DFT results

Ba3In2WO9 (P-3m1), (10-10) surface by the study of adsorption in HSE06+D4 (starting from r²SCAN's structures) -> E_ads(H) from HSE06+D4 -1.068 eV
PrLuO3(100) (Pnma) by the study of adsorption in HSE06+D4 (starting from r²SCAN's structures) (remark: at this coverage) -> E_ads(H) from HSE06+D4 0.395 eV
Hf3GaN (Cmcm), (010) surface by the study of adsorption in HSE06+D4 (starting from r²SCAN's structures) -> E_ads(H) from HSE06+D4 -1.348 eV
InHf3N2 (P63/mmc), (10-10) surface by the study of adsorption in HSE06+D4 (starting from r²SCAN's structures) -> E_ads(H) from HSE06+D4 -0.84 eV, E_ads(N) from HSE06+D4 -1.65 eV, ΔE_H* − ΔE_N* at the HSE06-D4 level 0.82 eV
MgNb2O4 (Pbcm), (010) surface by the study of adsorption in HSE06+D4 (starting from r²SCAN's structures) (remark: at this coverage) -> E_ads(H) from HSE06+D4 -0.34 eV
BaZn2O3 (Cmc21), (110) surface by the study of adsorption in HSE06+D4 (starting from r²SCAN's structures) -> E_ads(H) from HSE06+D4 0.277 eV
NiCdBi(111) (F-43m) by the study of adsorption in HSE06+D4 (starting from r²SCAN's structures) -> E_ads(H) from HSE06+D4 -0.39 eV, CO adsorption energy (HSE06+D4) -1.62 eV, E_ads(H) − E_ads(CO) (HSE06+D4) 1.23 eV
CuInSnS4(110) (P4322), slab: large by the study of adsorption in HSE06+D4 (starting from r²SCAN+rVV10's structures) -> E_ads(H) from HSE06+D4 0.22 eV
Nb2Pt3(110) (Immm) by the study of adsorption in HSE06+D4 (starting from r²SCAN's structures) -> E_ads(H) from HSE06+D4 -1.00 eV, CO adsorption energy (HSE06+D4) -2.45 eV, E_ads(H) − E_ads(CO) (HSE06+D4) 1.45 eV
Zr4Al2S(001) (C2/m) by the study of adsorption in HSE06+D4 (starting from r²SCAN's structures) -> E_ads(H) from HSE06+D4 -1.55 eV
chalcopyrite cadmium silicon arsenide(110) by the study of adsorption in HSE06+D4 (starting from r²SCAN's structures) -> E_ads(H) from HSE06+D4 0.03 eV
AgCuSiTe3(001) (P21/m) by the study of adsorption in HSE06+D4 (starting from r²SCAN+rVV10's structures) -> E_ads(H) from HSE06+D4 -0.09 eV, CO adsorption energy (HSE06+D4) -0.14 eV, E_ads(H) − E_ads(CO) (HSE06+D4) 0.05 eV
CuBeGaTe3(010) (Cm), slab: large by the study of adsorption in HSE06+D4 (starting from r²SCAN's structures) (remark: at this coverage) -> E_ads(H) from HSE06+D4 0.72 eV
CaPd5P2(103) (Immm) by the study of adsorption in HSE06+D4 (starting from r²SCAN's structures) -> E_ads(H) from HSE06+D4 -0.83 eV, E_ads(S) from HSE06+D4 -1.36 eV, ΔE_H* − ΔE_S* at the HSE06-D4 level 0.53 eV
SrIn2As2(10-10) (P63/mmc) by the study of adsorption in HSE06+D4 (starting from r²SCAN's structures) -> E_ads(H) from HSE06+D4 -0.10 eV
Mg4ZnO5 (C2/m), (101) surface by the study of adsorption in HSE06+D4 (starting from r²SCAN's structures) (remark: at this coverage) -> E_ads(H) from HSE06+D4 1.481 eV